First-principles data

With HSE06 on r²SCAN geometries, we obtain for an O atom (bonded to 2 In and 2 Zn; 2.95 Å from the defect) at interstitial H (charge +1; as a hydroxyl; nearest metals Ga at 2.4 Å, Zn at 2.5 Å, Zn at 2.7 Å, Zn at 2.8 Å and Ga at 3.0 Å) in InGaZnO4 with an amorphous structure (remark: such values missed their lab check; a learned potential made the glass) a NQCC C_Q for ¹⁷O of 3.43 MHz.